DFT results

Na on Zr's site in amorphous Zr41Si11N48, mean over sites by PBEsol on r2SCAN geometries (remark: not checked against measurements; a learned potential made the glass; some hops don't start from their lowest state; some hops differ from the host atom's; sites were chosen for an easy hop of the host's atom) => defect-pair binding energy with a neighbouring V_Zr (positive: attractive, negative: repulsive) -0.87 eV